Computed values

According to HSE06-D3(BJ)//r2SCAN+rVV10, a neutral Be atom on In's site in clean InN(0001)-2×2 with In adatoms (1.30 nm² cell) (remark: r2SCAN+rVV10 missed its lab check; the polar slab has an unscreened field; the reference's carrier lies at the surface, so it depends on that one's depth) has a segregation energy from the fifth atomic layer to a top-layer site that bears an adatom (negative if favourable) of -1.11 eV, a segregation energy from the fifth atomic layer to a threefold site in the top atomic layer (negative if favorable) of -0.96 eV and an energy change on moving the solute from the fifth to the third atomic layer (negative if favourable) of -0.18 eV.